Computed values

HfZrO4 [Pc], Sr on Hf's site next to interstitial H, polar orthorhombic phase, Hf and Zr in alternate (001) planes, charge -3, atom: Sr with 7 O at 2.34 to 2.51 Å and 1 H at 2.40 Å, part of the defect | r²SCAN | Sr Bader charge q (ground state) 1.57 e